Simulation summary

crystal & space group & functional & remark & result & measured \\
\hline
triclinic KCaCu₂Cl₆ & P-1, no. 2 & HSE06 & - & max. abs. magnetic moment per Cu atom (within atomic spheres) 0.37 μ_B & - \\
monoclinic Na₂NiCl₂F₂ & C2/m, no. 12 & HSE06 & - & max. abs. magnetic moment per Ni atom (within atomic spheres) 1.69 μ_B & - \\
monoclinic C₄H₁₂CuN₁₀O₈ & P2₁/c, no. 14 & HSE06 & - & max. abs. magnetic moment per Cu atom (within atomic spheres) 0.70 μ_B & - \\
Ba2NdCu2NbO8 & P4/mmm & HSE06 & 4f moments left out & max. abs. magnetic moment per Cu atom (within atomic spheres) 0.68 μ_B & Ba2NdCu2NbO8 (phase not stated): ordered moment 0.5 μB (powder, for Cu, approximate, neutron diffraction) \\
β-NiUO₄ & - & HSE06 & - & max. abs. magnetic moment per Ni atom (within atomic spheres) 1.71 μ_B & - \\
hexagonal Li₈CoO₆ & P6₃cm, no. 185 & HSE06 & - & max. abs. magnetic moment per Co atom (within atomic spheres) 3.08 μ_B; max. abs. magnetic moment per O atom (within atomic spheres) 0.37 μ_B & - \\
trigonal Cs₃KCo₂Br₈ & P-3m1, no. 164 & HSE06 & - & max. abs. magnetic moment per Co atom (within atomic spheres) 2.60 μ_B & - \\
monoclinic PbFePuO₅ & C2/c, no. 15 & HSE06 & - & max. abs. magnetic moment per Fe atom (within atomic spheres) 3.79 μ_B; max. abs. magnetic moment per Pu atom (within atomic spheres) 2.88 μ_B; max. abs. magnetic moment per O atom (within atomic spheres) 0.17 μ_B & - \\
K4PtO4 & I4/m & HSE06 & - & max. abs. magnetic moment per Pt atom (within atomic spheres) 0.71 μ_B; max. abs. magnetic moment per O atom (within atomic spheres) 0.32 μ_B & - \\
monoclinic Ag₂ZnF₆ & P2₁/c, no. 14 & HSE06 & - & max. abs. magnetic moment per Ag atom (within atomic spheres) 0.61 μ_B; max. abs. magnetic moment per F atom (within atomic spheres) 0.10 μ_B & - \\
trigonal TlCrGe₂Cl₈ & P-3, no. 147 & HSE06 & - & max. abs. magnetic moment per Cr atom (within atomic spheres) 2.74 μ_B & - \\
tetragonal MnSbF₄ & I4₁/amd, no. 141 & HSE06 & - & max. abs. magnetic moment per Mn atom (within atomic spheres) 4.09 μ_B; max. abs. magnetic moment per Sb atom (within atomic spheres) 0.12 μ_B & - \\
monoclinic MnUF₆·3H₂O & C2/c, no. 15 & HSE06 & - & max. abs. magnetic moment per Mn atom (within atomic spheres) 4.25 μ_B; max. abs. magnetic moment per U atom (within atomic spheres) 1.71 μ_B & - \\
rhombohedral Mn₃Cr(PO₄)₆ & R3, no. 146 & HSE06 & - & max. abs. magnetic moment per Mn atom (within atomic spheres) 2.62 μ_B; max. abs. magnetic moment per Cr atom (within atomic spheres) 0.62 μ_B & - \\
monoclinic Li₂Cu₂TeO₆ & C2/m, no. 12 & HSE06 & - & max. abs. magnetic moment per Cu atom (within atomic spheres) 0.73 μ_B; max. abs. magnetic moment per O atom (within atomic spheres) 0.10 μ_B & - \\
CsAgNiF5 & Imma & HSE06 & - & max. abs. magnetic moment per Ni atom (within atomic spheres) 1.73 μ_B; max. abs. magnetic moment per Ag atom (within atomic spheres) 0.56 μ_B & - \\